First-principles data

Calculations on the hydrogen–hydrogen complex (Hᵢ–Hᵢ) in β-trisilicon tetranitride in P6₃/m (charge -1, spin 1/2, about Cs symmetry, nucleus: N with 3 Si at 1.71 to 1.75 Å, 1.75 Å from the atom with the most spin, mean of 2 alike, the lower in isotropic coupling's size of 2 such) with HSE (remark: this charge is never the stable one) yield a ¹⁴N Fermi contact hyperfine constant of 11.3 MHz, a ¹⁴N anisotropic hyperfine constant b (A∥ = a + 2b) of 1.18 MHz, a ¹⁴N NQCC of -2.34 MHz, an EFG asymmetry parameter η of 0.10, a Voronoi atomic spin population ρ of 0.039 electrons and a s-orbital spin population in the atom's PAW sphere of 0.003 electrons.
With r2SCAN on HSE06 geometries, we obtain for carbon incorporated on the aluminum sublattice (C_Al) in 2H-aluminium nitride (charge -2, spin 1/2, about Cs symmetry, nucleus: N with 4 Al at 1.80 to 2.16 Å, 2.78 Å from the atom with the most spin) (remark: this charge is never the stable one; in a test radical the isotropic part was over 25% off the all-electron value) a ¹⁴N Fermi contact hyperfine constant of 13.9 MHz and a ¹⁴N anisotropic hyperfine constant b (A∥ = a + 2b) of 2.59 MHz.
With HSE, we obtain for the germanium–vacancy complex (Ge_Ga–V_Ga) in wurtzite gallium mononitride in P6₃mc (charge -1, spin 1/2, about Cs symmetry, nucleus: N with 3 Ga at 1.85 to 1.86 Å, 3.49 Å from the atom with the most spin, mean of 2 alike) a ¹⁴N Fermi contact hyperfine constant of 2.88 MHz, a ¹⁴N anisotropic hyperfine constant b (A∥ = a + 2b) of 1.38 MHz, a ¹⁴N NQCC of -2.27 MHz, an EFG asymmetry parameter η of 0.11, a Voronoi atomic spin population ρ of 0.025 electrons and a s-orbital spin population in the atom's PAW sphere of 0.001 electrons.
With DD-PBE0 on HSE06 geometries, we obtain for C on Si's site next to N on Si's site in diamond cubic Si in Fd-3m (charge 0, spin 1/2, about C3v symmetry, nucleus: N with 3 Si at 1.83 Å, part of the defect, 3.56 Å from the atom with the most spin) (remark: sensitive to the k-mesh; rough, as it's sensitive to the k-mesh) a ¹⁴N Fermi contact hyperfine constant of 5.42 MHz and a ¹⁴N anisotropic hyperfine constant b (A∥ = a + 2b) of 0.08 MHz.
Calculations on the nitrogen–nitrogen complex (N_O–N_O) in beta-gallium sesquioxide (charge +1, spin 1/2, on the O site with 3 Ga at a mean 1.87 Å and the O site with 3 Ga at a mean 1.87 Å, about C2h symmetry, nucleus: N with 1 N at 1.37 Å and 3 Ga at 1.97 to 2.30 Å, part of the defect and with the most spin, mean of 2 alike) with HSE (remark: this charge is never the stable one) yield a ¹⁴N Fermi contact hyperfine constant of 16.2 MHz, a ¹⁴N anisotropic hyperfine constant b (A∥ = a + 2b) of 20.2 MHz, a ¹⁴N NQCC of -3.80 MHz, an EFG asymmetry parameter η of 0.69, a Voronoi atomic spin population ρ of 0.384 electrons and a s-orbital spin population in the atom's PAW sphere of 0.010 electrons.
With PBEsol on HSE06 geometries, we obtain for iron incorporated on the silicon sublattice (Fe_Si) in orthorhombic disilicon dinitride oxide (Si₂N₂O) in Cmc2₁ (charge -2, spin 2, about C1 symmetry, nucleus: N with 2 Si at 1.64 Å and 1 Fe at 1.98 Å, 1.98 Å from the atom with the most spin, mean of 2 alike) a ¹⁴N Fermi contact hyperfine constant of 2.98 MHz, a ¹⁴N anisotropic hyperfine constant b (A∥ = a + 2b) of 0.61 MHz, a ¹⁴N NQCC of 0.99 MHz and a Voronoi atomic spin population ρ of 0.095 electrons.
With HSE, we obtain for the aluminum–nitrogen complex (Al_Si–N_O) in low quartz (silicon(IV) oxide) (charge 0, spin 1, about C1 symmetry, nucleus: N with 1 Si at 1.77 Å and 1 Al at 1.93 Å, part of the defect and with the most spin) a ¹⁴N Fermi contact hyperfine constant of 22.2 MHz, a ¹⁴N anisotropic hyperfine constant b (A∥ = a + 2b) of -22.0 MHz, a ¹⁴N NQCC of -5.31 MHz, an EFG asymmetry parameter η of 0.01, a Voronoi atomic spin population ρ of 1.801 electrons and a s-orbital spin population in the atom's PAW sphere of 0.039 electrons.
Calculations on N on O's site next to interstitial H in bixbyite In2O3 in Ia-3 (charge +1, spin 1/2, about C1 symmetry, nucleus: N with 4 In at 2.15 to 2.55 Å, part of the defect and with the most spin) with r2SCAN on HSE06 geometries (remark: this charge is never the stable one; in a test radical the isotropic part was over 25% off the all-electron value) yield a ¹⁴N Fermi contact hyperfine constant of 52.3 MHz and a ¹⁴N anisotropic hyperfine constant b (A∥ = a + 2b) of 36.9 MHz.
Calculations on the nitrogen–vacancy complex (N_C–V_Si) in 3C-carborundum in F4̄3m (3C polytype, charge 0, spin 3/2, about C3v symmetry, nucleus: N with 3 Si at 1.78 Å, part of the defect, 3.45 Å from the atom with the most spin) with r2SCAN on HSE06 geometries (remark: a state with opposed spins is lower; not HSE06's ground state; in a test radical the isotropic part was over 25% off the all-electron value) yield a ¹⁴N Fermi contact hyperfine constant of 4.14 MHz and a ¹⁴N anisotropic hyperfine constant b (A∥ = a + 2b) of 1.19 MHz.
With HSE, we obtain for a native boron interstitial (Bᵢ) in cubic boron nitride (BN) in F4̄3m (charge 0, spin 1/2, about C2v symmetry, nucleus: N with 3 B at 1.28 to 1.43 Å, with the most spin) a ¹⁴N Fermi contact hyperfine constant of 20.0 MHz, a ¹⁴N anisotropic hyperfine constant b (A∥ = a + 2b) of 28.7 MHz, a ¹⁴N NQCC of -2.60 MHz, an EFG asymmetry parameter η of 0.38, a Voronoi atomic spin population ρ of 0.472 electrons and a s-orbital spin population in the atom's PAW sphere of 0.013 electrons.